Computed values

amorphous InGaZnO4, In atom (neighbours O at 2.08, 2.11, 2.12, 2.18 and 2.21 Å; nearest metal Ga at 3.05 Å; 4.46 Å from the defect) at an O vacancy holding one H (charge 0; as H on metal; the missing O was bonded to 1 In, 1 Ga and 1 Zn; nearest metals Ga at 1.9 Å, Zn at 1.9 Å, In at 2.5 Å, Ga at 2.6 Å and In at 2.9 Å) / LAK on r2SCAN geometries (remark: a learned potential made the glass; it may ionize in a larger cell; this form is never the stable one in HSE06) / spin-up minus spin-down s-electron count in the atomic PAW sphere: 0.003 electrons / spin-up minus spin-down p occupancy of the atom's PAW sphere: 0.002 electrons / n_d↑ − n_d↓ in the atom's PAW sphere: 0.001 electrons